Simulation summary

| Compound | Symmetry | System | Theory | Remark | Result |
|---|---|---|---|---|---|
| AuSnSb | P213 | (001) surface, 10.0 Å film | WC | - | calculated Eg 0.0 eV |
| CsPb2F5 | I4/mmm | neutral F vacancy (2-fold site), 32-atom cell, from the pure elements | r2SCAN+rVV10 | - | E_f 5.4 eV |
| AuNbV | Cmmm | - | TPSS | doubtful: it includes the strain energy of another functional's geometry | formation energy referenced to the Fmmm phases of Nb₂Au and V₂Au 19.43 meV atom⁻¹ |
| HfVMo14 | Cmmm | neutral Mo vacancy (site 2 of 6), 32-atom cell | mBEEF | - | near-Fermi-level density of states (DOS, window half-width ≈ 0.4 eV) 0.657 states/eV per atom |
| MgNOSc | P4/mmm | Hf substitutional on Sc (HfSc), site fraction 1/8 | DFT-HSE06 | - | calculated widest DOS gap near the Fermi level EF 1.859 eV; calculated energy gap between occupied and unoccupied states 0.000 eV |
| (010)-oriented As₂Ga₂InSb surface | Cm | d_slab = 4.2 Å | r2SCAN+D4 | - | conduction band minimum below the vacuum level 3.6 eV |
| Cl₂F₂PdRb₂ | Pmm2 | neutral native Cl interstitial (Clᵢ), supercell of 28 atoms | rVV10 | - | total spin magnetic moment of the cell 0.999 μ_B; largest on-site spin moment 0.238 μ_B |
| Cu₃Ge₂NiSi₂Sr₄ | Fmm2 | - | MACE-MPA-0 (machine-learned potential) | doubtful: the cell and its end members may not have kept one structure | formation energy referenced to the P4mm phases of Sr₂Ni₂GeSi and Sr₂Cu₂GeSi 11.58 meV atom⁻¹ |